*CH$_{2}$C(O)CC(C)O + *O → *CHC(O)CC(C)O + *OH on Mo(321) was studied in harmonic transition-state theory on RPBE//rev-vdW-DF2, where its log10 of the forward rate constant in s⁻¹ at 200 °C, per site at unit coverages equals 1.6, its log10 of the forward rate constant in s⁻¹ at 300 °C, per site at unit coverages equals 3.6, its log10 of the forward rate constant in s⁻¹ at 400 °C, per site at unit coverages equals 5.0 and its log10(k$_{rev}$/s⁻¹) at 300 °C, per site at unit coverages equals 3.6. Within harmonic transition-state theory on optB88-vdW//rev-vdW-DF2, the reaction Ru(Me-amd)* → Ru* + Me-amd* on Ru(10-11) (Me-amd: N,N'-dimethylacetamidinate) (remark: the same calculation in rev-vdW-DF2 missed its lab check on barriers) is found to have a base-10 logarithm of the forward reaction rate constant in s⁻¹ at 200 °C of 10.3, a base-10 logarithm of the forward reaction rate constant in s⁻¹ at 300 °C of 11.0, a base-10 logarithm of the forward reaction rate constant in s⁻¹ at 400 °C of 11.4 and a log10(k$_{rev}$/s⁻¹) at 300 °C, per site at unit coverages of 7.7. Within harmonic transition-state theory on RPBE//rev-vdW-DF2, AlH$_{3}$Cl(ads) → AlH$_{3}$(ads) + Cl(ads) on the Ir(111) surface (remark: a bond is so stretched that an adsorbate may be little more than its pieces; the barrier may be far too high, as the path may not begin at the reactant's lowest pose) is found to have a base-10 logarithm of the forward reaction rate constant in s⁻¹ at 200 °C of -3.8, a base-10 logarithm of the forward reaction rate constant in s⁻¹ at 300 °C of -1.0, a base-10 logarithm of the forward reaction rate constant in s⁻¹ at 400 °C of 1.0 and a log10(k$_{rev}$/s⁻¹) at 300 °C, per site at unit coverages of 11.2. the Rh(211)-mediated conversion of Rh(cyclo[C(CH$_{2}$)CHCHCHCH])(1,3-CHD)* to Rh(1,3-CHD)* and cyclo[C(CH$_{2}$)CHCHCHCH]* (chd: 1,3-cyclohexadiene) was studied in harmonic transition-state theory on optB88-vdW//rev-vdW-DF2 (remark: the same calculation in rev-vdW-DF2 missed its lab check on barriers; a bond is so stretched that an adsorbate may be little more than its pieces; no saddle, as the path falls straight to the products), where its base-10 logarithm of the forward reaction rate constant in s⁻¹ at 200 °C equals 11.8, its base-10 logarithm of the forward reaction rate constant in s⁻¹ at 300 °C equals 12.0 and its base-10 logarithm of the forward reaction rate constant in s⁻¹ at 400 °C equals 12.1.